First-principles data

[r²SCAN + T-matrix and Boltzmann transport] wurtzite GaN [P63mc], Ti on Ga's site, charge +1, no free-carrier scattering, 1e20 defects/cm³ (remark: this method missed its lab check on dopants that give free carriers; the defect's scattering is probably a little low): κ_lat perpendicular to c at 300 K = 181 W/(m·K), κ_L ∥ c at 300 K = 177 W/(m·K)
[LAK on r²SCAN geometries] a-InGaZnO₄ (cooling rate 270 K/ps), Zn atom (bonded to 4 O; 2.44 Å from the defect) at interstitial H (charge -1; as a hydroxyl; nearest metals Zn at 2.4 Å, Zn at 2.4 Å, In at 2.5 Å, Ga at 2.6 Å and In at 2.6 Å) (remark: such values missed their lab check; a learned potential made the glass; metals trap two of the electrons, and in HSE06 such forms are almost never as stable as charge +1): ⁶⁷Zn NMR quadrupolar coupling parameter C_Q = -20.3 MHz
[r²SCAN-D4/SMD//B3LYP-D4] Si–N bond-breaking reaction between HF and Si(NH₂)F₂-NH₂ (silicon nitride in the cluster approximation) under aqueous conditions, explicit solvation by 3 further H2O, 1 mol dm⁻³ etchant, by an associative mechanism (remark: this method missed its lab check): ΔG(INT3, adduct) vs. separated reactants at 25 °C = -63.4 kJ mol⁻¹, G_rel (TS4, Si-F formation, 25 °C, zero at separated reactants) = -31.9 kJ mol⁻¹, ΔG(INT4) vs. separated reactants (adduct, 25 °C) = -114.7 kJ mol⁻¹, Gibbs energy change from the separated reactants to the fifth transition state (Si–N bond rupture) at 25 °C = -60.6 kJ mol⁻¹, Gibbs free energy of the product complex relative to the separated reactants at 25 °C = -82.1 kJ mol⁻¹
[r²SCAN+rVV10] single adsorbed platinum atom on (100)-oriented copper strained 1.5% in biaxial tension (remark: not checked against measurements): hopping diffusion barrier E_hop along the lowest-barrier direction = 1.069 eV, exchange-mechanism migration barrier of the adatom at the surface = 0.642 eV
[r2SCAN meta-GGA] amorphous multicomponent oxide with In, Ga and Zn cations in a mole ratio of 1:3:2, Ga atom (bonded to 4 O; 3.96 Å from the defect) at an O vacancy (charge +2; the missing O was bonded to 2 In and 2 Zn; nearest metals In at 2.0 Å, In at 2.2 Å, Zn at 2.7 Å, Zn at 3.2 Å and Zn at 3.7 Å) (remark: such values missed their lab check; a learned potential made the glass): ⁷¹Ga quadrupolar coupling constant C_Q = 14.2 MHz, EFG asymmetry parameter η = 0.54
[CCSD(T)//PBE0-D3(BJ)] gas-phase reaction Be(OiPr)2 → Be(OiPr) + OiPr (remark: not checked against measurements): BDE_298 = 523.6 kJ mol⁻¹
[transition-state theory on HSE06-D3(BJ)//r²SCAN+rVV10] amorphous SiO₂ with 4.1 OH/nm², reaction Ru(C6H6)(chd) → Ru(C6H6)* + chd (Ru(C6H6)(chd) = (benzene)(1,3-cyclohexadiene)ruthenium) at a full inhibitor layer of acetic acid (bound by AcOH + OH* → C2H3O2* + H2O; 3.4 per nm²), in-plane cell area 1.45 nm², pressure of the gas 10 Pa (remark: not checked against measurements; from a constrained structure, not a true saddle; one patch of a glass that a learned potential made; the constraint may raise the top; the products lie above the transition state; the separated products may be too high; the slab has a lower form; with estimated vibrations): log10 of the net rate per site in s⁻¹ at 150 °C, for this reaction in the absence of competing ones = -30.2, log10 of the net rate per site in s⁻¹ at 250 °C, for this reaction in the absence of competing ones = -24.7, log10 of the net rate per site in s⁻¹ at 350 °C, for this reaction in the absence of competing ones = -20.9
[PBE0-D3(BJ)//ωB97X-D3(BJ)] electron-impact ion-pair formation from gas-phase GaBr₃(C₂H₄) producing GaBr₃⁻ and C₂H₄⁺ (remark: not checked against measurements): E_th (thermochemical, 0 K) = 8.59 eV
[r²SCAN+rVV10] rearranged form of amorphous Si3N4 with F and NH, after replacing 5.2 N per nm² by 3 F each, reaction N(surface) + 3/2 F2(g) → 3 F(surface) + 1/2 N2(g), 1.16 nm² supercell (remark: not checked against measurements; a rebuilt layer, which a real surface needn't reach; its edge-sharing tetrahedra may be unusually reactive; one patch of a glass that a learned potential made): mean ΔE_rxn from zero up to this coverage = -11.00 eV
[rev-vdW-DF2] Zn(acac) adsorbed on Rh(111), acac: acetylacetonate: net charge of the adsorbed species by Bader analysis = -0.03 e, ΔΦ upon adsorption (1 adsorbate per 1.01 nm²) = -0.86 eV, largest harmonic frequency of the adsorbed species = 3029 cm^-1
[r2SCAN meta-GGA] amorphous In-Zn oxide (In:Zn = 1:3), Zn atom (bonded to 4 O; 3.49 Å from the defect) at interstitial H (charge -1; as a hydroxyl; nearest metals In at 2.4 Å, Zn at 2.5 Å, Zn at 2.6 Å, Zn at 2.8 Å and Zn at 2.9 Å) (remark: such values missed their lab check; a learned potential made the glass; it may ionize in a larger cell; metals trap two of the electrons, and in HSE06 such forms are almost never as stable as charge +1; includes a lasting rearrangement of the glass): ⁶⁷Zn NMR quadrupolar coupling parameter C_Q = 18.6 MHz, EFG asymmetry parameter η = 0.62
[HSE06 ΔSCF on r²SCAN geometries] monoclinic zirconia [P2₁/c], Nᵢ defect, charge +1, atom: N with 2 O at 1.46 to 1.51 Å and 2 Zr at 2.16 to 2.47 Å, part of the defect (remark: such values missed their lab check): N 1s XPS chemical shift vs. N on the O site (q = -1) = 5.54 eV
[PBEsol on r²SCAN+rVV10 geometries] perovskite-type SrZrO₃ in which barium replaces 4 of the strontium atoms in 8 formula units, single SQS, fully relaxed, space group Pmm2, pseudocubic a ≤ b ≤ c (remark: not checked against measurements): mean Born effective charge Z*_aa of Zr = 6.00 e, average Z*_bb(Zr) = 6.00 e, mean Zr Born charge Z* parallel to the c axis = 6.06 e, mean Born effective charge Z*_aa of O = -2.86 e, average Z*_bb(O) = -2.87 e, mean O Born charge Z* parallel to the c axis = -2.92 e
[scalar-relativistic PBE0] isolated system of one neutral fluorine atom and one neutral mercury atom, lowest electronic state found, relative to the separated-atom limit (remark: not checked against measurements): E_int at R = 0.25 Å = 6955.4 eV, E_int at R = 0.3 Å = 4472.4 eV, E_int at R = 0.35 Å = 3005.2 eV, E_int at R = 0.4 Å = 2101.4 eV, E_int at R = 0.45 Å = 1510.1 eV, E_int at R = 0.5 Å = 1102.9 eV
[PBE0-D3(BJ)//ωB97X-D3(BJ)] the gas-phase dissociative ionization e⁻ + CHF2CHF → CHF2CF + H⁺ + 2 e⁻, parent molecule: 1,2,2-trifluoroethyl radical (remark: not checked against measurements): E_th (thermochemical, 0 K) = 17.90 eV
[B2GP-PLYP-D3(BJ)//ωB97X-D3(BJ)] gas-phase dissociative ionization e⁻ + MeOH → OCH3⁺ (rearranged) + H + 2 e⁻, parent molecule: methanol (remark: this method's mean absolute error is over its lab check's limit): E_th (thermochemical, 0 K) = 11.50 eV